At the HSE06 level, H interstitial near the amorphous Y2O3/amorphous SiO2 interface (site in a-SiO2 at 2.0 Å from interface no. 1, bound to 1 O in the +1 state and to 1 Si in the -1 state) (remark: one site in one model; a metastable level; includes a wider rearrangement of the stack; the H stays a proton, with its electrons on the stack's own atoms; not converged with the cell's size; this method missed its lab check) shows a (0/-1) charge transition level above the a-Y2O3 VBM of 1.47 eV, a CTL (0/-1) depth below the a-Y2O3 CBM of 3.69 eV, a (0/-1) charge transition level above the a-SiO2 VBM of 2.88 eV and a CTL (0/-1) depth below the a-SiO2 CBM of 4.59 eV.